Computed values

Sr3MoO6 (P2_1/c, #14) by r2SCAN meta-GGA → distance to the convex hull 13 meV atom⁻¹, cohesive energy per atom 5.67 eV atom⁻¹, ρ_calc 5.14 g/cm^3